Within rev-vdW-DF2, Mo-site Zn in free-standing 2H-MoSe2 single layer (remark: not checked against measurements) is found to have a formation energy when neutral (from hcp Zn and bcc Mo) of 4.51 eV.

Within r²SCAN+rVV10, freestanding monolayer 2H-WS2 with NH at the S site (remark: not checked against measurements) is found to have a formation energy when neutral (from N2 gas, H2 gas and α-S) of -0.08 eV.

Nb on Mo's site beside N on S's site in free-standing monolayer 2H-MoS2 was studied in hybrid DFT (HSE06) (remark: not checked against measurements), where its formation energy when neutral (from bcc Nb, N2 gas, bcc Mo and α-S) equals 1.53 eV.

an adatom of Cl on free-standing pentagonal monolayer PdS2 was studied in r²SCAN+rVV10 (remark: not checked against measurements), where its formation energy when neutral (from Cl2 gas) equals -0.14 eV.